Calculated properties

With r2SCAN+rVV10, we obtain for orthorhombic TlHgBr₃ [Pnma] a formation energy of -0.7 eV/atom.
Calculations on tetragonal RhPtAg₂Cd₄ [P4/mmm] with r2SCAN+rVV10 yield a formation energy of -0.2 eV/atom.
With r2SCAN+rVV10, we obtain for rhombohedral AcBiOTe₂ [R-3m] a formation energy of -1.7 eV/atom.
Calculations on Fe2O3 [P-31c] with r2SCAN+U yield a formation energy of -1.7 eV/atom. Experimentally, Fe2O3 (R-3c) has a formation enthalpy of -824.2 kJ/mol, or -1.708 eV/atom.
Calculations on cubic BaRh₄Sb₁₂ [Im-3] with r2SCAN meta-GGA yield a formation energy of -0.5 eV/atom.
With DFT (PBE), we obtain for orthorhombic Na₃H(OH)₂ [Cccm] a formation energy of -1.0 eV/atom.
Calculations on rhombohedral BaMnSbF [R-3m] with DFT (PBE) yield a formation energy of -1.6 eV/atom.
With HSEsol, we obtain for Ca2AsI [R-3m] a formation energy of -1.6 eV/atom.
Calculations on trigonal Mo₄O₉ [P3m1] with r2SCAN+rVV10 yield a formation energy of -1.9 eV/atom.
With r2SCAN+U, we obtain for orthorhombic MgMoO₂(SeO₄) [P2₁2₁2] a formation energy of -1.8 eV/atom.
With r2SCAN meta-GGA, we obtain for hR24-tungsten triboride [R-3m] a formation energy of -0.3 eV/atom.
Calculations on Bi6O7Se2 [C2] with r2SCAN+D4 yield a formation energy of -1.1 eV/atom.
With DFT (PBE), we obtain for CsK2As [P4/mmm] a formation energy of -0.2 eV/atom.
With r2SCAN meta-GGA, we obtain for hexagonal TiWC₂ [P6₃/mmc] a formation energy of -0.6 eV/atom.
Calculations on AgHg2InS4 [Cm] with r2SCAN meta-GGA yield a formation energy of -0.4 eV/atom.
With vdW-DF3-opt2, we obtain for monoclinic NbOBr₂Cl [C2] a formation energy of -1.5 eV/atom.